First-principles data

[rev-vdW-DF2] Ag2PdBr6 (R-3): V/N = 26 A^3/atom
[PBE force theorem] CsFeO2 (I-42d), transition: Néel: paramagnetic Curie temperature θ_p (force theorem) = -2095 K, spin-wave bandwidth (magnetic force theorem) = 366 meV, magnon speed v_m (force theorem) = 117.1 km s⁻¹
[HSE06 hybrid DFT] LiAgY2Te4 (P3m1): V/N = 30 A^3/atom
[r2SCAN meta-GGA] OPYZn (R-3m): calculated VBM–CBM gap = 1.6 eV
[r2SCAN meta-GGA] Be4MnV (P-3m1): formation energy per atom = -0.3 eV atom⁻¹
[r2SCAN meta-GGA] Cr3O16Se9Si11 (P-3m1): calculated min. direct gap = 1.71 eV
[GGA-PBE] Cs3GdI6 (R-3c): formation energy per atom = -1.6 eV atom⁻¹
[r2SCAN+U] F5NiTl (C2/c): max. AM spin splitting = 0.09 eV, average altermagnetic spin splitting = 0.016 eV, energy of the lowest non-altermagnetic order relative to the lowest altermagnetic order = 0.0 meV per magnetic atom
[r2SCAN meta-GGA] LiMn2F6 (P42nm): calculated min. direct gap = 0.50 eV
[r2SCAN+U] Lu2Cr3O12 (P1): total magnetic moment per atom = 0.0 μB/atom
[r2SCAN meta-GGA] CuInS4Sn (Imma): V/N = 21 A^3/atom
[r2SCAN+D4] SbSF (P21): total magnetic moment per atom = 0.0 μB/atom